formula	symmetry	functional	result
elemental iron	#166	r2SCAN	mean Fe Bader volume 12.2 Å3
RbK2BAs2	C2/c	r2SCAN+rVV10	mean Rb Bader volume 29.8 Å3; mean K Bader volume 23.8 Å3; mean B Bader volume 16.8 Å3; mean As Bader volume 46.8 Å3
intermetallic V<sub>7</sub>Cr	#139	r2SCAN	mean V Bader volume 12.8 Å3; mean Cr Bader volume 14.7 Å3
KZrSe<sub>2</sub>F	#11	r2SCAN+rVV10	mean K Bader volume 20.6 Å3; mean Zr Bader volume 12.8 Å3; mean Se Bader volume 37.1 Å3; mean F Bader volume 16.3 Å3
intermetallic Sr<sub>2</sub>MgPd<sub>4</sub>Bi<sub>3</sub>	#115	r2SCAN+rVV10	mean Sr Bader volume 20.3 Å3; mean Mg Bader volume 7.9 Å3; mean Pd Bader volume 26.3 Å3; mean Bi Bader volume 29.2 Å3
triclinic hilgardite (Ca<sub>2</sub>B<sub>5</sub>O<sub>9</sub>Cl·H<sub>2</sub>O)	#1	r2SCAN	mean Ca Bader volume 12.5 Å3; mean H Bader volume 2.2 Å3; mean B Bader volume 1.3 Å3; mean O Bader volume 14.0 Å3; mean Cl Bader volume 29.8 Å3
rubidium gadolinium iron oxide (RbGdFeO<sub>3</sub>)	#11	r2SCAN+U	mean Rb Bader volume 27.1 Å3; mean Gd Bader volume 15.1 Å3; mean Fe Bader volume 11.0 Å3; mean O Bader volume 17.8 Å3
intermetallic CuAgZn<sub>2</sub>	#119	r2SCAN	mean Cu Bader volume 13.3 Å3; mean Ag Bader volume 17.0 Å3; mean Zn Bader volume 12.9 Å3
VAs	I41md	r2SCAN	mean V Bader volume 10.8 Å3; mean As Bader volume 19.6 Å3
cesium cadmium chloride (CsCd<sub>2</sub>Cl<sub>5</sub>)	#63	r2SCAN+rVV10	mean Cs Bader volume 34.4 Å3; mean Cd Bader volume 16.4 Å3; mean Cl Bader volume 30.1 Å3
intermetallic TiVCo	#38	r2SCAN	mean Ti Bader volume 10.8 Å3; mean V Bader volume 13.4 Å3; mean Co Bader volume 15.5 Å3
TiTa2Nb	P4/mmm	r2SCAN	mean Ti Bader volume 11.6 Å3; mean Ta Bader volume 20.9 Å3; mean Nb Bader volume 17.8 Å3